crystal & case & theory & remark & result \\
\hline
rearranged form of amorphous HfO2 with F, then modified (O replaced by 2 F: 3.3 per nm²) & recoil ejection of HfF from the surface, kick along the outward normal to the group HfF as a whole, which has 6 Hf-F bonds to the surface and whose Hf lies 1.82 Å below the highest atom, 1.19 nm² cell at 0 K, one trajectory after a recoil of 15.9 eV, the departing fragment being the kicked atoms with any ligands that hung on them, less any that have broken away & r2SCAN molecular dynamics & may be off, as the trajectory didn't conserve energy well; a learned potential made the glass & E$_{kin}$,n of the outgoing fragment at 141.75 fs 3.73 eV; E$_{kin}$,n of the outgoing fragment at 170.66 fs 3.80 eV; E$_{kin}$,n of the outgoing fragment at 194.66 fs 4.38 eV; E$_{kin}$,n of the outgoing fragment at 220.96 fs 3.18 eV; E$_{kin}$,n of the outgoing fragment at 250.65 fs 2.36 eV \\
O-modified W(110) (1.2 O nm⁻² added to the bare surface) & recoil ejection of WO from the surface, kick along the outward normal to the group WO as a whole with ligands that it shared with its neighbours, which has 10 W-W and 2 O-W bonds to the surface and whose W lies 1.16 Å below the highest atom, 0.85 nm² cell at 0 K, one trajectory after a recoil of 11.56 eV, the departing fragment being the kicked atoms with any ligands that hung on them, less any that have broken away & r2SCAN molecular dynamics & - & E$_{kin}$,n of the outgoing fragment at 16.13 fs 9.88 eV; E$_{kin}$,n of the outgoing fragment at 33.46 fs 7.62 eV; E$_{kin}$,n of the outgoing fragment at 54.46 fs 5.41 eV; E$_{kin}$,n of the outgoing fragment at 78.46 fs 3.96 eV; E$_{kin}$,n of the outgoing fragment at 105.46 fs 2.82 eV; E$_{kin}$,n of the outgoing fragment at 138.46 fs 1.31 eV \\
a-SiO$_{2}$ with 1.4 free OH/nm² & recoil ejection of Si(OH) from the surface, kick along the outward normal to the group Si(OH) as a whole, which has 3 Si-O bonds to the surface and whose Si lies 1.05 Å below the highest atom, 1.45 nm² cell at 0 K, one trajectory after a recoil of 20.29 eV, the departing fragment being the kicked atoms with any ligands that hung on them, less any that have broken away & r2SCAN molecular dynamics & a learned potential made the glass & E$_{kin}$,n of the outgoing fragment at 90.88 fs 0.97 eV; E$_{kin}$,n of the outgoing fragment at 126.61 fs 0.21 eV \\
oxygen-modified monolayer MoS$_{2}$ with 5.7 O per nm² & recoil ejection of SO2 from the surface, kick along the outward normal to the group SO2 as a whole, which has 2 S-O and 1 S-Mo bonds to the surface and whose S lies 1.18 Å below the highest atom, 1.40 nm² cell at 0 K, one trajectory after a recoil of 3.316 eV, the departing fragment being the kicked atoms with any ligands that hung on them, less any that have broken away & r2SCAN molecular dynamics & may be off, as the trajectory didn't conserve energy well & E$_{kin}$,n of the outgoing fragment at 18.86 fs 1.55 eV; E$_{kin}$,n of the outgoing fragment at 51.03 fs 0.67 eV; E$_{kin}$,n of the outgoing fragment at 102.03 fs 0.47 eV; E$_{kin}$,n of the outgoing fragment at 153.03 fs 0.04 eV \\
fluorinated α-Al2O3(0001), with 15.3 bridging F per nm², then modified (O replaced by 2 F: 2.2 per nm²) & recoil ejection of AlF from the surface, kick along the outward normal to the group AlF as a whole, which has 4 Al-F bonds to the surface and whose Al lies 1.34 Å below the highest atom, 1.37 nm² cell at 0 K, one trajectory after a recoil of 13.36 eV, the departing fragment being the kicked atoms with any ligands that hung on them, less any that have broken away & r2SCAN molecular dynamics & - & E$_{kin}$,n of the outgoing fragment at 7.25 fs 11.69 eV; E$_{kin}$,n of the outgoing fragment at 14.82 fs 9.00 eV; E$_{kin}$,n of the outgoing fragment at 23.25 fs 6.42 eV; E$_{kin}$,n of the outgoing fragment at 35.69 fs 3.73 eV; E$_{kin}$,n of the outgoing fragment at 48.05 fs 3.26 eV; E$_{kin}$,n of the outgoing fragment at 61.67 fs 3.20 eV \\
AlN(0001) with 3/4 ML NH$_{2}$ and 1/4 ML NH$_{3}$ on the Al top layer & recoil ejection of Al(NH2) from the surface, kick along the outward normal to the group Al(NH2) as a whole, which has 3 Al-N bonds to the surface and whose Al lies 2.42 Å below the highest atom, 1.00 nm² cell at 0 K, one trajectory after a recoil of 13.92 eV, the departing fragment being the kicked atoms with any ligands that hung on them, less any that have broken away & r2SCAN molecular dynamics & may be off, as the trajectory didn't conserve energy well & E$_{kin}$,n of the outgoing fragment at 104.88 fs 0.43 eV; E$_{kin}$,n of the outgoing fragment at 158.88 fs 0.14 eV; E$_{kin}$,n of the outgoing fragment at 205.38 fs 0.34 eV; E$_{kin}$,n of the outgoing fragment at 238.38 fs 0.35 eV; E$_{kin}$,n of the outgoing fragment at 278.69 fs 0.48 eV; E$_{kin}$,n of the outgoing fragment at 327.78 fs 0.36 eV \\
reconstructed a-Si$_{3}$N$_{4}$ surface with NH$_{2}$ and NH groups, further modified with 6.9 HF per nm² & recoil ejection of SiF2(NH2)(NH3) from the surface, kick along the outward normal to the group fragment of 1 Si, 2 F, 2 N and 5 H as a whole, which has 1 Si-N bond to the surface and whose Si lies 1.24 Å below the highest atom, 1.16 nm² cell at 0 K, one trajectory after a recoil of 7.98 eV, the departing fragment being the kicked atoms with any ligands that hung on them, less any that have broken away & r2SCAN molecular dynamics & may be off, as the trajectory didn't conserve energy well; a learned potential made the glass & E$_{kin}$,n of the outgoing fragment at 379.7 fs 0.06 eV \\